First-principles data

With HSE06, we obtain for an Al atom (bonded to 4 O at 1.76 to 1.81 Å; 2.6 Å from the defect's centre; 3.3 Å into the amorphous Al2O3 from the interface) at an O vacancy (charge +2; 5.2 Å into the amorphous Al2O3 from the interface) in a stack of amorphous Al2O3 on an amorphous SiO2 substrate (remark: one small model of the interface; includes a wider rearrangement of the stack) an intrinsic-atomic-orbital (IAO) charge of Al (ground state) of 1.37 e.